{"compound": "Bi12SnO20", "space_group": "#197", "system": "(110) face", "method": "DFT (r2SCAN)", "surface energy [J/m²]": 0.57}
{"compound": "Hf5Al2C3", "space_group": "R-3m", "system": "temperature: 1600", "method": "PET-MAD, by classical dynamics", "mean linear thermal expansion coefficient from 300 to 1600 K by molecular dynamics with a universal interatomic potential [ppm/K]": 9.4}
{"compound": "LaAgOTe", "space_group": "#129", "method": "r2SCAN+rVV10", "shear modulus [GPa]": 35, "modulus of elasticity in tension [GPa]": 90}
{"compound": "Dion–Jacobson layered perovskite CsBiNb2O7", "method": "DFT (r2SCAN)", "K0 [GPa]": 63}
{"compound": "Sc6Zr2O", "space_group": "P-3m1", "method": "DFT (r2SCAN)", "shear modulus [GPa]": 41, "modulus of elasticity in tension [GPa]": 105}
{"compound": "Cu2CdSiSe4", "space_group": "#31", "system": "neutral missing Se atom", "method": "DFT (r2SCAN)", "net magnetic moment of the vacancy supercell relative to the pristine supercell [μB]": 0.00}
{"compound": "PbSn4Te5", "space_group": "#166", "method": "r2SCAN+rVV10", "net magnetic moment μ [μB per atom]": 0.00}
{"compound": "LiAg7Ga8O16", "space_group": "#12", "method": "r2SCANh", "net magnetic moment μ [μB per atom]": 0.00}
{"compound": "Cd4GeS6", "space_group": "Cc", "method": "derived from HSE06, and from the study of doping limits (r2SCAN, against HSE06's band edges)", "energy difference between the n-type and p-type doping limits [eV]": 1.70}
{"compound": "Ir2ZrIn", "space_group": "#139", "system": "(112) face", "method": "DFT (r2SCAN)", "H adsorption energy (r2SCAN) [eV]": -0.775}
{"compound": "Fe9Co7", "space_group": "#221", "system": "double counting: fixed, kelvin: 600", "method": "r2SCAN+DMFT at 600 K with a fixed double counting", "DMFT magnetic-ion character of the band-edge states (lesser of the two edge values, 0 if there is no gap or a broad band defines it) [%]": 0.00}
{"compound": "ordered GeTe0.5S0.5", "space_group": "#160", "method": "r2SCAN+rVV10", "net magnetic moment μ [μB per atom]": 0.00}